Relaxed structures from a DFT study of CH3CHNCH3 adsorbed on Al/Cu-terminated θ-CuAl2(101)

They can include metastable forms and reference structures, such as a clean host or a free molecule. Learned potentials proposed many of the starting structures, and made any amorphous part.

A slab (Al48C3Cu24H7N), relaxed in rev-vdW-DF2 with the first 30 atoms held:
83
Lattice="12.0884 0 0 -3.0221 11.6434 0 0 0 22.5" pbc="T T F"
Al 3.979 2.763 6
Al 10.023 2.763 6
Al 0.957 6.644 6
Al 7.001 6.644 6
Al -2.065 10.525 6
Al 3.979 10.525 6
Cu 0 1.254 6.348
Cu 6.044 1.254 6.348
Cu 3.022 5.135 6.348
Cu 9.066 5.135 6.348
Cu 0 9.016 6.348
Cu 6.044 9.016 6.348
Al 0.957 3.626 6.696
Al 7.001 3.626 6.696
Al 3.979 7.507 6.696
Al 10.023 7.507 6.696
Al 0.957 11.388 6.696
Al 7.001 11.388 6.696
Al 2.065 1.235 7.896
Al 8.11 1.235 7.896
Al -0.957 5.116 7.896
Al 5.088 5.116 7.896
Al 2.065 8.997 7.896
Al 8.11 8.997 7.896
Cu 3.022 3.607 8.244
Cu 9.066 3.607 8.244
Cu 0 7.488 8.244
Cu 6.044 7.488 8.244
Cu 3.022 11.369 8.244
Cu 9.066 11.369 8.244
Al 5.074 2.082 8.621
Al 11.102 2.072 8.604
Al 2.047 5.957 8.581
Al 8.097 5.972 8.585
Al -0.986 9.85 8.586
Al 5.085 9.852 8.584
Al 0.965 3.566 9.739
Al 7.017 3.595 9.725
Al 10.044 7.446 9.744
Al 3.97 7.454 9.73
Al 0.957 11.32 9.759
Al 7.026 11.318 9.793
Cu -0.016 5.918 10.124
Cu 6.008 5.928 10.111
Cu 3.012 9.819 10.144
Cu 2.988 2.033 10.154
Cu 9.07 2.024 10.2
Cu 9.054 9.802 10.156
Al 7.041 8.194 10.44
Al 7.062 0.491 10.549
Al 10.042 4.321 10.538
Al 3.95 4.397 10.485
Al 0.954 8.265 10.49
Al 0.81 0.549 10.612
Al 2.024 5.907 11.649
Al 5.053 9.664 11.597
Al -1.01 9.768 11.62
Al 5.056 2.036 11.676
Al 8.041 5.839 11.653
Al 11.008 2.115 11.942
Cu 3.029 0.435 12.024
Cu 0.071 4.353 12.026
Cu 5.982 4.36 11.988
Cu 9.124 8.107 12.01
Cu 3.015 8.198 12.02
Cu 9.152 0.245 12.087
Al 1.684 2.559 12.33
Al 7.785 2.788 12.265
Al -1.309 6.394 12.326
Al 4.696 6.458 12.321
Al 1.632 10.271 12.341
Al 7.626 9.974 12.372
N 10.018 1.529 13.479
C 8.832 2.309 13.932
H 11.608 0.333 14.215
H 9.865 4.199 14.317
H 8.177 1.623 14.511
C 10.778 0.949 14.598
C 9.161 3.515 14.818
H 8.243 4.082 15.043
H 10.13 0.306 15.221
H 11.216 1.733 15.239
H 9.606 3.218 15.782

A slab (Al48C3Cu24H7N), relaxed in rev-vdW-DF2 with the first 30 atoms held:
83
Lattice="12.0884 0 0 -3.0221 11.6434 0 0 0 22.5" pbc="T T F"
Al 3.979 2.763 6
Al 10.023 2.763 6
Al 0.957 6.644 6
Al 7.001 6.644 6
Al -2.065 10.525 6
Al 3.979 10.525 6
Cu 0 1.254 6.348
Cu 6.044 1.254 6.348
Cu 3.022 5.135 6.348
Cu 9.066 5.135 6.348
Cu 0 9.016 6.348
Cu 6.044 9.016 6.348
Al 0.957 3.626 6.696
Al 7.001 3.626 6.696
Al 3.979 7.507 6.696
Al 10.023 7.507 6.696
Al 0.957 11.388 6.696
Al 7.001 11.388 6.696
Al 2.065 1.235 7.896
Al 8.11 1.235 7.896
Al -0.957 5.116 7.896
Al 5.088 5.116 7.896
Al 2.065 8.997 7.896
Al 8.11 8.997 7.896
Cu 3.022 3.607 8.244
Cu 9.066 3.607 8.244
Cu 0 7.488 8.244
Cu 6.044 7.488 8.244
Cu 3.022 11.369 8.244
Cu 9.066 11.369 8.244
Al 5.092 2.098 8.587
Al 11.108 2.091 8.586
Al 2.049 5.956 8.618
Al 8.082 5.955 8.604
Al -0.975 9.841 8.58
Al 5.075 9.852 8.588
Al 3.977 7.461 9.724
Al 10.031 7.452 9.736
Al 0.95 11.339 9.731
Al 0.961 3.556 9.762
Al 7.03 3.566 9.812
Al 7.027 11.322 9.753
Cu 3.019 2.059 10.141
Cu 2.99 9.812 10.109
Cu 9.054 9.805 10.133
Cu 9.059 2.038 10.158
Cu -0.027 5.919 10.151
Cu 6.049 5.914 10.204
Al 7.041 0.442 10.438
Al 0.959 0.509 10.494
Al 7.035 8.218 10.515
Al 0.937 8.28 10.49
Al 4.047 4.389 10.569
Al 9.9 4.427 10.602
Al 5.058 1.913 11.598
Al 11.092 2.016 11.62
Al 2.077 5.931 11.673
Al -0.993 9.789 11.65
Al 5.008 9.758 11.663
Al 8.014 5.986 11.907
Cu 3.022 0.441 12.02
Cu 9.142 0.35 12.014
Cu 0.026 4.329 12.025
Cu 2.967 8.247 11.994
Cu 9.142 8.233 12.027
Cu 6.133 4.133 12.113
Al 1.651 2.521 12.343
Al -1.312 6.462 12.322
Al 4.983 6.962 12.264
Al 1.676 10.341 12.322
Al 7.636 2.217 12.377
Al 7.745 10.246 12.364
N 7.029 5.425 13.461
C 5.943 6.329 13.921
H 8.716 4.353 14.178
H 6.396 7.212 14.422
H 4.503 4.764 14.45
C 7.842 4.898 14.572
C 4.96 5.666 14.894
H 4.143 6.362 15.143
H 7.273 4.204 15.21
H 8.213 5.73 15.199
H 5.438 5.371 15.842

A slab (Al48C3Cu24H7N), relaxed in rev-vdW-DF2 with the first 30 atoms held:
83
Lattice="12.0884 0 0 -3.0221 11.6434 0 0 0 22.5" pbc="T T F"
Al 3.979 2.763 6
Al 10.023 2.763 6
Al 0.957 6.644 6
Al 7.001 6.644 6
Al -2.065 10.525 6
Al 3.979 10.525 6
Cu 0 1.254 6.348
Cu 6.044 1.254 6.348
Cu 3.022 5.135 6.348
Cu 9.066 5.135 6.348
Cu 0 9.016 6.348
Cu 6.044 9.016 6.348
Al 0.957 3.626 6.696
Al 7.001 3.626 6.696
Al 3.979 7.507 6.696
Al 10.023 7.507 6.696
Al 0.957 11.388 6.696
Al 7.001 11.388 6.696
Al 2.065 1.235 7.896
Al 8.11 1.235 7.896
Al -0.957 5.116 7.896
Al 5.088 5.116 7.896
Al 2.065 8.997 7.896
Al 8.11 8.997 7.896
Cu 3.022 3.607 8.244
Cu 9.066 3.607 8.244
Cu 0 7.488 8.244
Cu 6.044 7.488 8.244
Cu 3.022 11.369 8.244
Cu 9.066 11.369 8.244
Al 5.066 2.081 8.585
Al 11.101 2.068 8.576
Al 2.03 5.959 8.594
Al 8.099 5.955 8.609
Al 5.071 9.843 8.585
Al -0.967 9.853 8.588
Al 0.975 3.545 9.708
Al 10.022 7.49 9.722
Al 7.007 3.559 9.758
Al 3.986 7.443 9.752
Al 0.974 11.332 9.756
Al 7.011 11.326 9.756
Cu 3.009 2.032 10.147
Cu 6.025 5.922 10.145
Cu 3.013 9.798 10.139
Cu 9.045 9.815 10.129
Cu 9.044 2.035 10.15
Cu -0.043 5.948 10.201
Al 0.975 0.478 10.497
Al 7.005 0.478 10.498
Al 4.006 4.352 10.5
Al 10.017 4.359 10.514
Al 0.963 8.268 10.506
Al 7.002 8.272 10.488
Al 11.092 1.955 11.618
Al 2.052 5.862 11.584
Al 8.044 5.908 11.644
Al 5.028 1.981 11.651
Al -1.02 9.743 11.652
Al 5.04 9.753 11.652
Cu 0.058 4.244 11.933
Cu 3.039 0.404 12.036
Cu 9.084 0.413 12.038
Cu 6.071 4.302 12.037
Cu 3.046 8.18 12.031
Cu 9.065 8.208 12.002
Al 1.661 2.475 12.343
Al 7.65 2.458 12.327
Al -1.422 6.41 12.322
Al 4.688 6.391 12.339
Al 1.677 10.283 12.321
Al 7.713 10.28 12.345
H 9.458 4.375 13.915
H 0.915 7.407 14.038
N -0.883 6.328 14.278
H -0.484 8.374 14.553
C 0.024 7.407 14.688
H 10.521 3.382 14.949
C 9.94 4.322 14.902
C -1.253 5.467 15.163
H 9.166 4.26 15.682
H 0.335 7.289 15.736
H -0.859 5.581 16.184

A slab (Al48C3Cu24H7N), relaxed in rev-vdW-DF2 with the first 30 atoms held:
83
Lattice="12.0884 0 0 -3.0221 11.6434 0 0 0 22.5" pbc="T T F"
Al 3.979 2.763 6
Al 10.023 2.763 6
Al 0.957 6.644 6
Al 7.001 6.644 6
Al -2.065 10.525 6
Al 3.979 10.525 6
Cu 0 1.254 6.348
Cu 6.044 1.254 6.348
Cu 3.022 5.135 6.348
Cu 9.066 5.135 6.348
Cu 0 9.016 6.348
Cu 6.044 9.016 6.348
Al 0.957 3.626 6.696
Al 7.001 3.626 6.696
Al 3.979 7.507 6.696
Al 10.023 7.507 6.696
Al 0.957 11.388 6.696
Al 7.001 11.388 6.696
Al 2.065 1.235 7.896
Al 8.11 1.235 7.896
Al -0.957 5.116 7.896
Al 5.088 5.116 7.896
Al 2.065 8.997 7.896
Al 8.11 8.997 7.896
Cu 3.022 3.607 8.244
Cu 9.066 3.607 8.244
Cu 0 7.488 8.244
Cu 6.044 7.488 8.244
Cu 3.022 11.369 8.244
Cu 9.066 11.369 8.244
Al 5.071 2.078 8.618
Al 11.095 2.073 8.601
Al 2.048 5.961 8.581
Al 8.106 5.975 8.587
Al -0.984 9.845 8.589
Al 5.083 9.85 8.583
Al 0.962 3.566 9.739
Al 7.019 3.591 9.722
Al 3.983 7.447 9.74
Al 10.036 7.454 9.746
Al 0.953 11.322 9.758
Al 7.002 11.342 9.816
Cu -0.013 5.93 10.126
Cu 6.035 5.921 10.131
Cu 2.995 9.801 10.134
Cu 2.979 2.035 10.152
Cu 9.078 2.038 10.213
Cu 9.047 9.818 10.151
Al 6.985 0.508 10.475
Al 3.995 4.382 10.492
Al 7.057 8.213 10.465
Al 0.947 8.266 10.498
Al 0.789 0.565 10.627
Al 10.06 4.309 10.557
Al 2.05 5.899 11.628
Al 5.037 9.634 11.587
Al -1.014 9.775 11.625
Al 5.044 2.028 11.685
Al 8.065 5.839 11.67
Cu 3.026 0.437 12.026
Cu 6.039 4.335 12.024
Cu 0.099 4.369 12.008
Cu 3.015 8.189 12.026
Cu 9.101 8.153 12.022
Cu 8.954 0.257 12.058
Al 11.003 2.107 12.073
Al 1.696 2.568 12.337
Al 7.78 2.681 12.289
Al -1.331 6.403 12.319
Al 4.707 6.443 12.332
Al 1.638 10.276 12.34
Al 7.667 10.165 12.355
N 8.631 1.603 13.593
C 10.041 1.984 13.899
H 9.719 4.11 14.308
H 6.875 0.755 14.423
H 10.509 1.121 14.419
C 7.867 1.105 14.751
C 10.156 3.218 14.792
H -0.875 3.449 14.995
H 8.398 0.255 15.213
H 7.72 1.885 15.516
H 9.653 3.082 15.765

A slab (Al48C3Cu24H7N), relaxed in rev-vdW-DF2 with the first 30 atoms held:
83
Lattice="12.0884 0 0 -3.0221 11.6434 0 0 0 22.5" pbc="T T F"
Al 3.979 2.763 6
Al 10.023 2.763 6
Al 0.957 6.644 6
Al 7.001 6.644 6
Al -2.065 10.525 6
Al 3.979 10.525 6
Cu 0 1.254 6.348
Cu 6.044 1.254 6.348
Cu 3.022 5.135 6.348
Cu 9.066 5.135 6.348
Cu 0 9.016 6.348
Cu 6.044 9.016 6.348
Al 0.957 3.626 6.696
Al 7.001 3.626 6.696
Al 3.979 7.507 6.696
Al 10.023 7.507 6.696
Al 0.957 11.388 6.696
Al 7.001 11.388 6.696
Al 2.065 1.235 7.896
Al 8.11 1.235 7.896
Al -0.957 5.116 7.896
Al 5.088 5.116 7.896
Al 2.065 8.997 7.896
Al 8.11 8.997 7.896
Cu 3.022 3.607 8.244
Cu 9.066 3.607 8.244
Cu 0 7.488 8.244
Cu 6.044 7.488 8.244
Cu 3.022 11.369 8.244
Cu 9.066 11.369 8.244
Al 5.075 2.083 8.585
Al 11.121 2.092 8.586
Al 8.082 5.949 8.576
Al 2.044 5.962 8.585
Al -0.995 9.839 8.595
Al 5.074 9.839 8.601
Al 10.043 7.425 9.711
Al 0.963 11.324 9.748
Al 6.998 11.37 9.719
Al 0.974 3.568 9.755
Al 7.016 3.561 9.759
Al 3.987 7.439 9.76
Cu 3.017 2.038 10.136
Cu 9.052 2.048 10.134
Cu -0.012 5.912 10.146
Cu 6.024 5.912 10.149
Cu 2.996 9.801 10.14
Cu 9.018 9.829 10.208
Al 0.967 0.508 10.503
Al 7.007 0.511 10.485
Al 3.986 4.36 10.499
Al 10.046 4.354 10.499
Al 0.978 8.233 10.501
Al 7.002 8.227 10.509
Al 8.074 5.832 11.623
Al -0.973 9.75 11.586
Al 5.011 9.78 11.61
Al 5.045 1.991 11.65
Al 11.074 1.977 11.665
Al 2.007 5.861 11.653
Cu 9.135 8.122 11.939
Cu 3.054 0.421 12.024
Cu 9.076 0.436 12.007
Cu 0.019 4.284 12.036
Cu 6.067 4.293 12.04
Cu 3.044 8.179 12.035
Al 1.686 2.527 12.315
Al 7.718 2.512 12.348
Al 4.635 6.343 12.332
Al -1.355 6.351 12.344
Al 7.597 10.232 12.338
Al 1.663 10.267 12.338
H -2.616 11.631 13.791
H 6.975 7.756 14.18
N 7.732 9.715 14.301
H 5.769 9.003 14.574
C 6.803 8.675 14.76
C -2.581 11.31 14.843
H -1.561 10.949 15.06
C 8.523 10.256 15.162
H 0.273 0.547 15.485
H 6.94 8.466 15.831
H 8.471 9.905 16.204
